DFT results

Mg-Co-Ga compound MgCoGa [P4/nmm, no. 129]; RPA@r2SCAN (remark: doubtful: it includes the strain energy of another functional's geometry); formation energy per atom: -0.2 eV atom⁻¹
Ta-Ir compound TaIr7 [Fm-3m, no. 225]; PET-MAD-S 1.6 (machine-learned potential); formation energy per atom: -0.3 eV atom⁻¹
Be3SeTe2 [Cc, no. 9]; PET-MAD-S 1.6 (machine-learned potential); formation energy per atom: -0.6 eV atom⁻¹
Ti-Nb-Rh-In compound TiNbRh6In4 [Cmmm, no. 65]; r2SCAN+SOC (remark: doubtful: it includes the strain energy of another functional's geometry); formation energy per atom: -0.6 eV atom⁻¹